{"compound": "ordered In0.4Ga0.4Al0.2Sb0.4As0.6", "space_group": "Cm", "method": "TPSS", "remark": "doubtful: it includes the strain energy of another functional's geometry", "formation energy from the elements [eV atom⁻¹]": -0.21}
{"compound": "ordered Zn0.5Cd0.5Mn2S4", "space_group": "F-43m", "method": "SevenNet-l3i5 (machine-learned potential)", "formation energy from the elements [eV atom⁻¹]": -0.58}
{"compound": "Al3InSb3N", "space_group": "R3m", "method": "MS2", "remark": "doubtful: it includes the strain energy of another functional's geometry", "formation energy from the elements [eV atom⁻¹]": -0.12}
{"compound": "Si5GeN8", "space_group": "I-4", "method": "r2SCAN+rVV10", "remark": "doubtful: it includes the strain energy of another functional's geometry", "formation energy from the elements [eV atom⁻¹]": -1.11}
{"compound": "ordered In0.4Al0.6As0.4P0.6", "space_group": "Cm", "method": "r2SCAN meta-GGA", "remark": "doubtful: it includes the strain energy of another functional's geometry", "formation energy from the elements [eV atom⁻¹]": -0.56}
{"compound": "L10 NiCu", "method": "DFT (PBEsol)", "formation energy from the elements [eV atom⁻¹]": 0.05}
{"compound": "Bi4Sb4Te11Se", "space_group": "Pm", "method": "RPBE+D3", "remark": "doubtful: it includes the strain energy of another functional's geometry", "formation energy from the elements [eV atom⁻¹]": -0.19}
{"compound": "Ti3GeN4O2", "space_group": "P1", "method": "MACE-MPA-0 (machine-learned potential)", "formation energy from the elements [eV atom⁻¹]": -1.56}
{"compound": "ordered Sn0.5Ge0.5Sb2Te4", "space_group": "Cm", "system": "two-dimensional structure, 1L", "method": "PET-MAD-S 1.6+D3(BJ) (machine-learned potential)", "formation energy from the elements [eV atom⁻¹]": -0.10}
{"compound": "ZrTaS4", "space_group": "P-3m1", "method": "PBE+D3(BJ)", "formation energy from the elements [eV atom⁻¹]": -1.36}
{"compound": "tetragonal BaSnF4", "method": "PBE+D3(BJ)", "formation energy from the elements [eV atom⁻¹]": -3.16}
{"compound": "ZrSi2N4", "space_group": "P21/m", "method": "revPBE", "remark": "doubtful: it includes the strain energy of another functional's geometry", "formation energy from the elements [eV atom⁻¹]": -1.07}